Relaxed structures from a DFT study of these cases:
- perovskite SrTiO3 with 2 Ba for Sr and 2 Zr for Ti in 8 formula units; one quasi-random cell, stress-free
- perovskite BaZrO3; stress-free

They can include metastable forms, forms that only their symmetry keeps from distorting, and reference structures, such as a clean host or a free molecule. Many lattices were held, and may come from another functional. Learned potentials proposed many of the starting structures, and made any amorphous part.

A crystal, started in the perovskite structure (BaSr3Ti3ZrO12), relaxed in PBEsol with the lattice free:
{"group": "Cc", "cell": {"a": 11.197, "b": 11.231, "c": 7.988, "beta": 90.08}, "sites": [["Ba", "4a", 0.4927, 0.4991, 0.5025], ["O", "4a", 0.0169, 0.2373, 0.4922], ["O", "4a", 0.1216, 0.1313, 0.2138], ["O", "4a", 0.1232, 0.381, 0.7438], ["O", "4a", 0.1274, 0.1363, 0.7741], ["O", "4a", 0.1309, 0.3737, 0.2475], ["O", "4a", 0.2471, 0.4978, 0.9957], ["O", "4a", 0.2574, 0.0385, 0.497], ["O", "4a", 0.3713, 0.3684, 0.7466], ["O", "4a", 0.3763, 0.3749, 0.2497], ["O", "4a", 0.3789, 0.1317, 0.2026], ["O", "4a", 0.389, 0.1207, 0.7793], ["O", "4a", 0.4853, 0.2302, 0.4912], ["Sr", "4a", 0.002, 0.4996, 0.5095], ["Sr", "4a", 0.2453, 0.2602, 0.0055], ["Sr", "4a", 0.2456, 0.2608, 0.5108], ["Ti", "4a", 0.2403, 0.499, 0.2591], ["Ti", "4a", 0.4934, 0.2497, 0.2627], ["Ti", "4a", 0.4965, 0.2514, 0.7649], ["Zr", "4a", 0.2506, 0.001, 0.249]]}

A crystal, started in the perovskite structure (BaSr3Ti3ZrO12), relaxed in r2SCAN+rVV10 with the lattice free:
{"group": "Cc", "cell": {"a": 11.224, "b": 11.258, "c": 8.002, "beta": 90.08}, "sites": [["Ba", "4a", 0.4931, 0.4993, 0.5026], ["O", "4a", 0.016, 0.2391, 0.4922], ["O", "4a", 0.1226, 0.1325, 0.2165], ["O", "4a", 0.1243, 0.3801, 0.745], ["O", "4a", 0.1261, 0.1356, 0.7724], ["O", "4a", 0.1293, 0.3755, 0.2474], ["O", "4a", 0.2468, 0.4983, 0.9956], ["O", "4a", 0.2571, 0.0364, 0.4971], ["O", "4a", 0.372, 0.3692, 0.7472], ["O", "4a", 0.3748, 0.3734, 0.2496], ["O", "4a", 0.3802, 0.1304, 0.206], ["O", "4a", 0.3868, 0.1229, 0.7783], ["O", "4a", 0.4861, 0.2311, 0.4913], ["Sr", "4a", 0.0027, 0.4993, 0.5074], ["Sr", "4a", 0.2462, 0.26, 0.0045], ["Sr", "4a", 0.2463, 0.2602, 0.5096], ["Ti", "4a", 0.2404, 0.4991, 0.2586], ["Ti", "4a", 0.4938, 0.2495, 0.2626], ["Ti", "4a", 0.4967, 0.2511, 0.7646], ["Zr", "4a", 0.2508, 0.0009, 0.2488]]}

A crystal, started in the perovskite structure (BaSr3Ti3ZrO12), relaxed in LDA with the lattice free:
{"group": "Cc", "cell": {"a": 11.097, "b": 11.145, "c": 7.879, "beta": 90.0}, "sites": [["Ba", "4a", 0.0073, 0.0006, 0.5018], ["O", "4a", 0.0157, 0.2706, 0.4935], ["O", "4a", 0.1121, 0.3784, 0.7839], ["O", "4a", 0.1208, 0.3686, 0.2003], ["O", "4a", 0.1253, 0.1255, 0.2509], ["O", "4a", 0.1294, 0.1307, 0.7468], ["O", "4a", 0.2411, 0.4581, 0.4972], ["O", "4a", 0.2532, 0.0027, 0.9977], ["O", "4a", 0.3706, 0.1259, 0.2492], ["O", "4a", 0.3735, 0.3641, 0.7766], ["O", "4a", 0.3774, 0.1197, 0.7447], ["O", "4a", 0.3781, 0.3682, 0.2124], ["O", "4a", 0.4825, 0.2641, 0.4941], ["Sr", "4a", 0.2538, 0.2395, 0.0038], ["Sr", "4a", 0.2541, 0.2379, 0.5084], ["Sr", "4a", 0.497, 0.0001, 0.5076], ["Ti", "4a", 0.0031, 0.2494, 0.763], ["Ti", "4a", 0.0057, 0.2513, 0.2609], ["Ti", "4a", 0.2584, 0.001, 0.2561], ["Zr", "4a", 0.2493, 0.4991, 0.2486]]}
